MnFePtNi in Cmmm, orthorhombic | MACE-MPA-0 (machine-learned potential) | lowest zone-center optical phonon frequency (negative if imaginary) 77.29 cm^-1